{"compound": "orthorhombic BaPbS2O8", "space_group": "Pmc21", "method": "r2SCAN + SOC", "spin splitting of the valence band [meV]": 0.00, "spin-orbit-induced spin splitting in the conduction band [meV]": 8, "CB spin-splitting coefficient α [eV Å]": 0.10}
{"compound": "NaGaUO5", "space_group": "C2/c", "method": "r2SCAN + SOC", "spin splitting of the valence band [meV]": 0.00, "spin-splitting coefficient α_VB [eV Å]": 0.00, "spin-orbit-induced spin splitting in the conduction band [meV]": 0.00, "CB spin-splitting coefficient α [eV Å]": 0.00}
{"compound": "monoclinic Nb2CsPS10", "space_group": "Pc", "method": "r2SCAN + SOC", "spin splitting of the valence band [meV]": 3, "spin-orbit-induced spin splitting in the conduction band [meV]": 11, "CB spin-splitting coefficient α [eV Å]": 0.14}
{"compound": "triclinic C14H7F4NO", "space_group": "P-1", "method": "r2SCAN + SOC", "spin splitting of the valence band [meV]": 0.00, "spin-splitting coefficient α_VB [eV Å]": 0.00, "spin-orbit-induced spin splitting in the conduction band [meV]": 0.00, "CB spin-splitting coefficient α [eV Å]": 0.00}